Computed values

| Crystal | System | Functional | Remark | Activation barrier (from the start of the path) [eV] |
|---|---|---|---|---|
| bare Si(100) surface with buckled (asymmetric) dimers ordered p(2×2) | reaction MoO2Cl* → MoO2* + Cl* (further dissociation; following MoO2Cl2 → MoO2Cl* + Cl*; the grafted Mo is bonded to one Si of the surface), A = 1.18 nm² per surface cell | rev-vdW-DF2//r2SCAN+rVV10 | not checked against measurements; a lower path may exist; a spin crossing wasn't calculated; its electronic state is in doubt; other bonds change too; the products lie above the transition state; the saddle covers only part of the step | 1.08 |